First-principles data

LAK predicts that cadmium mercury sulfide (Cd<sub>2</sub>HgS<sub>3</sub>) in P3m1 has a calculated widest DOS gap near the Fermi level E<sub>F</sub> of 1.030 eV and a calculated HOMO-LUMO gap of 1.030 eV.